HISS run on one N atom replacing one O atom in amorphous In-Ga oxide (In:Ga atomic ratio 3:1), parent site O, CN = 4: Ga (1.95 Å), In (2.14, 2.26, 2.45 Å) (remark: a learned potential made the glass; not checked against measurements, and a related check on crystals missed; a single hole may be bound too weakly; one site in one model) finished: transition level below conduction band (+1/0) = 1.10 eV, transition level below conduction band (0/-1) = 1.09 eV, transition level above valence band (+1/0) = 2.15 eV, transition level above valence band (0/-1) = 2.16 eV
r2SCAN run on amorphous In-Ga-Zn-O (In:Ga:Zn = 2:2:1), In atom (bonded to 5 O at 2.04 to 2.61 Å), quenched structure 4, no defects (remark: such values missed their lab check, which had only other elements; a learned potential made the glass) finished: quadrupole coupling C_Q of ¹¹⁵In = -248 MHz, field-gradient asymmetry η = 0.57
LAK on r²SCAN geometries run on low-density amorphous InGaZnO4 (5.24 g/cm³), In atom (bonded to 6 O; 3.85 Å from the defect) at an O vacancy holding two H (charge +2; as one H on metal and a hydroxyl; the missing O was bonded to 2 In and 1 Ga; nearest metals Ga at 1.8 Å, In at 2.3 Å, In at 2.4 Å, Ga at 3.2 Å and In at 3.4 Å) (remark: such values missed their lab check, which had only other elements; a learned potential made the glass) finished: quadrupole coupling C_Q of ¹¹⁵In = 174 MHz
r²SCAN+rVV10 run on a free-standing (100) film of 8 cation layers cut from anatase (I41/amd) TiO2, at +2% biaxial strain, bare (remark: not checked against measurements) finished: spacing between cation layers 1 and 2 (counted from the surface, mean of both faces) = 1.552 Å, spacing between cation layers 2 and 3 (counted from the surface, mean of both faces) = 2.123 Å, spacing between cation layers 3 and 4 (counted from the surface, mean of both faces) = 1.662 Å, spacing between cation layers 4 and 5 (counted from the surface, mean of both faces) = 2.040 Å
RPBE//rev-vdW-DF2 run on adsorbed SiCl2(CH3)2 on W(110) (remark: the same calculation in rev-vdW-DF2 missed its lab check) finished: adsorption energy (negative if bound) = 0.36 eV, formation energy (against CH4(g), SiH4(g), HCl(g) and H2(g)) = -0.65 eV
rev-vdW-DF2 run on CH2C(CH)OH* → CH2C(CH)O* + H* on Rh(111) (remark: not checked against measurements) finished: reaction energy (each species adsorbed separately) = 0.13 eV
r²SCAN+rVV10 run on free-standing (011) slab of polar orthorhombic (Pca21) HfO2 with 8 cation layers, c as the polar axis, uptake of 1 H2O per surface in a 37 Å² cell (remark: not checked against measurements) finished: mean cation Bader charge in cation layer 7 (counted from the polarization's positive face) = 2.65 e, mean cation Bader charge in cation layer 8 (counted from the polarization's positive face) = 2.64 e
r²SCAN+rVV10 run on a free-standing (001) film of 6 cation layers cut from polar orthorhombic (Pca21) Hf0.5Zr0.5O2, polar axis c, Hf and Zr in alternate planes, 1×2 cell, with 2 × (OH⁻ added on the positive face and H⁺ added on the negative face), doped with 1 Sr for Hf and 1 O vacancy per 53 Å² cell, dopants in the outermost cation layer at the polarization's negative face (remark: not checked against measurements; sensitive to the arrangement of H) finished: change on doping in the vacuum-level step (polarization's positive face minus polarization's negative face) = -0.75 eV
r²SCAN+rVV10 run on zinc blende GaN with As on 8.33% of the anion sites, fully relaxed Ga48N44As4 supercell finished: effective coordination number of Ga = 3.8, mean bond length of Ga = 1.970 Å, effective coordination number of N = 4.0, mean bond length of N = 1.961 Å, effective coordination number of As = 4.0, mean bond length of As = 2.293 Å
HISS run on an interstitial O2 molecule in amorphous In-Ga-Zn oxide (In:Ga:Zn = 5:1:3), at a site beside a void where it rests at charge 0 as a triplet O2 molecule, with O bonded to no metal, and O bonded to In at 2.59 Å, Fermi level at the conduction band minimum, against O2 gas (remark: a learned potential made the glass; not checked against measurements, and a related check on crystals missed; without dispersion; one site in one model) finished: formation energy (charge 0) = 0.48 eV, formation energy (charge -1) = -0.39 eV, formation energy (charge -2) = -0.72 eV
RPBE on r²SCAN+rVV10 geometries run on lone yttrium (Y) atom on free-standing monolayer hexagonal BN with a single B vacancy whose 3 surrounding atoms are O-substituted (remark: the same calculation in r2SCAN+rVV10 missed its lab check) finished: binding energy (at its deepest site, against the free atom, positive if bound) = 0.46 eV, energy relative to the free atom (at the transition state for passing through) = 1.35 eV, energy relative to an adatom on the pristine sheet (at its deepest site) = -0.52 eV, energy relative to an adatom on the pristine sheet (at the transition state for passing through) = 1.29 eV
PBEsol on rescaled r²SCAN geometries run on TiAl3 in I4/mmm, F migration by the interstitial mechanism (remark: not checked against measurements) finished: migration barrier for diffusion in three dimensions (without zero-point energy) = 0.60 eV, migration barrier for diffusion in three dimensions (with zero-point energy from r2SCAN) = 0.59 eV
HSE06 run on SiO2/Si0.75Ge0.25(110) stack with the Si0.75Ge0.25 coherently strained to silicon, O atom (bonded to 2 Si at 1.62 to 1.63 Å with an angle of 131°; 5.9 Å into the amorphous SiO2 from the interface) in a stack (remark: one small model of the interface) finished: intrinsic-atomic-orbital (IAO) charge of O (ground state) = -0.92 e
r²SCAN-D4//ωB97X-D3(BJ) run on LaFCl + Cl⁻ channel of DEA to gaseous LaFCl2 (remark: not checked against measurements) finished: thermochemical threshold energy at 0 K = 1.71 eV
transition-state theory on rev-vdW-DF2//r²SCAN+rVV10 run on clean Ru(0001), reaction MoCl5 → MoCl4* + Cl* at a full inhibitor layer of pyridine (bound by pyridine → pyridine*; 2.5 per nm²), in-plane cell area 1.57 nm², pressure of the gas 10 Pa (remark: not checked against measurements; includes a rearrangement of the surface; the inhibitors move aside, over an unknown barrier; with estimated vibrations) finished: log10 of the reverse rate constant in s⁻¹ (400 °C) = 10.5, log10 of the reaction probability per collision (400 °C) = 0.0
r²SCAN ΔSCF on r²SCAN+rVV10 geometries run on (0001)-oriented α-Al2O3 with its surface hydroxylated to 15.3 bridging OH per nm², C atom (in C8H10O2Ru; bonded to 3 C and Ru; one of 2 alike) of the adsorbed product of the step Ru(dmbd)(CO)3 → Ru(dmbd)(CO)2* + CO (dmbd = 2,3-dimethylbutadiene), surface concentration Γ = 0.73 nm⁻² (remark: its lab check passed, but had no case like this; the product may have lower forms) finished: core-level C 1s binding energy (from the vacuum level of the adsorbate-free surface, calibrated to one measured line) = 289.83 eV
transition-state theory on r²SCAN+rVV10 run on SiOCH model surface of methylated a-SiO2 (2.8 Si-CH3/nm², 1.4 OH/nm²), reaction O-H* + Ru(EtCp)2 → O-Ru(EtCp)* + EtCpH (Ru(EtCp)2 = bis(ethylcyclopentadienyl)ruthenium) at a full inhibitor layer of (dimethylamino)dimethyl(3,3,3-trifluoropropyl)silane (bound by SiMe2(C2H4CF3)(NMe2) + H* → SiC5H10F3* + C2H7N; 0.7 per nm²), in-plane cell area 1.45 nm², pressure of the gas 10 Pa (remark: not checked against measurements; an unconfirmed saddle; includes a rearrangement of the surface; one patch of a glass that a learned potential made; the slab may have a lower form; with estimated vibrations) finished: Arrhenius activation energy of the reaction from the adsorbed state (250 °C) = 2.44 eV, log10 of the prefactor of the reaction from the adsorbed state in s⁻¹ (250 °C) = 13.2, log10 of the rate constant of the reaction from the adsorbed state in s⁻¹ (250 °C) = -10.3, log10 of the reverse rate constant in s⁻¹ (250 °C) = 6.9, log10 of the reaction probability per collision (250 °C) = -23.6
r²SCAN+rVV10//rev-vdW-DF2 run on CHC(a) → CH(a) + C(a) on the molybdenum (321) surface (remark: not checked against measurements) finished: reaction energy (each species adsorbed separately) = 0.28 eV
PBEsol run on RuAl (CsCl prototype), Σ5 (310)[001] symmetric tilt grain boundary, interstitial H, solute concentration at the boundary of 1 atom/0.84 nm² (remark: not checked against measurements) finished: segregation energy from an interstitial site in bulk RuAl (negative if bound) (most stable site) = -0.49 eV
RPBE run on Cu self-diffusion along the Σ3 (111)[1-10] symmetric tilt grain boundary in fcc Cu (remark: the same calculation in r2SCAN missed its lab check) finished: migration barrier of the Cu vacancy (along [1-10]) = 0.65 eV, migration barrier of the Cu vacancy (along [11-2]) = 0.65 eV, migration barrier of the Cu self-interstitial (along [1-10]) = 0.11 eV, migration barrier of the Cu self-interstitial (along [11-2]) = 0.11 eV
optB88-vdW//r²SCAN+rVV10 run on amorphous MoO3 with an OH density of 4.1 nm⁻², as a model of native Mo oxide, reaction Ru(EtCp)(NC4H4) → RuC11H13N(H)* (in which the surface's O-H bond parts, with what it took from the surface in brackets; Ru(EtCp)(NC4H4) = (ethylcyclopentadienyl)(pyrrolyl)ruthenium), 1.46 nm² surface unit cell (remark: not checked against measurements; one patch of a glass that a learned potential made) finished: reaction energy (from the separated reactants to the adsorbed products) = -2.00 eV
PBE0-D3(BJ)//ωB97X-D3(BJ) run on oxidative addition RhCl(PF3)(g) + N2H4(g) → Rh(NH2)2Cl(PF3)(g) (remark: the same calculation in ωB97M-V missed its lab check on transition metals' reaction enthalpies; the path may end in a higher isomer of the product) finished: reaction enthalpy at 298 K = -177.4 kJ/mol
optB86b-vdW on r²SCAN geometries run on Nb2N (diniobium nitride) in P-31m, migration of the aluminum interstitial (remark: not checked against measurements) finished: migration barrier (within the (001) plane) = 1.60 eV, migration barrier (in all three dimensions) = 2.24 eV, solution energy at the highest saddle (against bulk Al) = 6.54 eV, energy of the true interstitial above the lowest form, where it takes a host atom's site = 0.29 eV, migration barrier as a true interstitial, never resting on a host atom's site = 1.30 eV
LAK on r²SCAN geometries run on amorphous In-Ga-Zn-O (In:Ga:Zn = 3:2:1), O atom (bonded to 1 In, 1 Ga and 1 Zn; 3.52 Å from the defect) at interstitial H (charge -1; as a hydroxyl; nearest metals Zn at 2.3 Å, In at 2.5 Å, Ga at 2.6 Å, In at 2.8 Å and In at 3.4 Å) (remark: such values missed their lab check; a learned potential made the glass; it may ionize in a larger cell; metals trap two of the electrons, and in HSE06 such forms are almost never as stable as charge +1) finished: quadrupole coupling C_Q of ¹⁷O = -4.95 MHz
r²SCAN with semicore states run on amorphous In-Ga-Zn-O (In:Ga:Zn = 3:1:2), O atom (bonded to 1 In and 2 Zn at 1.90 to 1.99 Å), quenched structure 7, no defects (remark: such values missed their lab check; a learned potential made the glass) finished: quadrupole coupling C_Q of ¹⁷O = 3.71 MHz
HSE06 on r²SCAN geometries run on amorphous In-Ga-Zn-O (In:Ga:Zn = 2:1:2), Zn atom (bonded to 4 O; 3.95 Å from the defect) at interstitial H (charge -1; as a hydroxyl; nearest metals Zn at 2.3 Å, Zn at 2.4 Å, In at 2.5 Å, In at 2.7 Å and In at 3.3 Å) (remark: such values missed their lab check; a learned potential made the glass; metals trap two of the electrons, and in HSE06 such forms are almost never as stable as charge +1; includes a lasting rearrangement of the glass) finished: quadrupole coupling C_Q of ⁶⁷Zn = -21.2 MHz
RPBE//r²SCAN+rVV10 run on clean Si(001)-(2×1) apart from the reaction site, reaction Si2H5* → SiH2* + SiH3* (decomposition of an adsorbed fragment; the group's SiH3 moves to a surface Si atom that is three or more bonds from its site, and its Si atom bonds to a surface Si atom that is bonded to its site) at neighbouring atoms of two dimers in one row (Si-Si2H5 and Si-H), surface cell area 2.36 nm² (remark: not checked against measurements; a bare dimer is flat rather than buckled in some state; its electronic state is in doubt) finished: reaction energy (to the product, at the best site found) = -0.71 eV
HSE06 run on monoclinic zirconia, migration of the gold interstitial, path: the lowest for long-range travel within one plane, charge +3 (remark: a rival form or path lies close; not checked against measurements) finished: lowest principal value of the saddle's elastic dipole less the ground state's orientation average (positive if it expands the crystal) = 1.8 eV, middle principal value of the saddle's elastic dipole less the ground state's orientation average (positive if it expands the crystal) = 17.1 eV, highest principal value of the saddle's elastic dipole less the ground state's orientation average (positive if it expands the crystal) = 39.6 eV
optB88-vdW//r²SCAN+rVV10 run on amorphous Si3N4 with 4.3 NH2 and 4.3 NH per nm², Mo(CO)6 adsorbed on a full inhibitor layer of pivalic acid (bound by tBuCOOH + NH2* → C5H9O2* + NH3; 3.4 per nm²), less one molecule per cell,, 1.16 nm² cell (remark: not checked against measurements; one patch of a glass that a learned potential made; the slab has a lower form) finished: molecular adsorption energy (negative if bound) = -0.81 eV
r2SCAN run on silicon (space group Fd-3m) with a substitutional lead concentration of 1.5×10²¹ atoms/cm³ (3.12 at.%), periodically repeated neutral impurity with -43m point symmetry, at the pure host's r2SCAN lattice constants (remark: not checked against measurements) finished: mean nearest-neighbor distance of Pb = 2.570 Å, displacement of Pb from the lattice site = 0.00 Å, mean nearest-neighbor distance of the replaced atom in the undoped host = 2.357 Å
r²SCAN on r²SCAN+rVV10 geometries run on 2H-WSe2 (P63/mmc) with a substitutional Re_W density of 6.7×10²⁰ cm⁻³ (4.17% of the W sublattice), bulk layered crystal, periodic array of neutral dopants, at the undoped r2SCAN+rVV10 lattice, site symmetry mm2, no spin-orbit coupling (remark: not checked against measurements; another form is close in energy, and other methods may prefer it) finished: calculated mean energy of the majority-spin impurity band in the gap (above the valence band edge) = 0.86 eV, calculated bottom of the majority-spin impurity band in the gap (above the valence band edge) = 0.65 eV, calculated top of the majority-spin impurity band in the gap (above the valence band edge) = 0.96 eV, filling of the majority-spin impurity band in the gap = 97 %, share on Re of the majority-spin impurity band in the gap = 32 %, share on Re's neighbors of the majority-spin impurity band in the gap = 14 %
ωB97M-V//ωB97X-D3(BJ) run on gas-phase dissociation InCl3(NMe3) → InCl3 + NMe3 (remark: not checked against measurements) finished: bond dissociation energy at 0 K = 1.58 eV